Calculated properties

Calculations on Ba2Pt4CuGe3 [P-4m2] with PET-MAD-S 1.6 (machine-learned potential) yield a VRH shear modulus G of 29.42 GPa, a Hill Young's modulus E<sub>H</sub> of 80.14 GPa, a C<sub>11</sub> of 152.2 GPa, a C<sub>12</sub> of 51.59 GPa, a C<sub>13</sub> of 84.17 GPa and a C<sub>33</sub> of 127.9 GPa.

Calculations on Ga<sub>6</sub>TeSe<sub>2</sub>S<sub>3</sub> [P3m1] with rev-vdW-DF2 yield a volume per atom of 24.2 A^3/atom.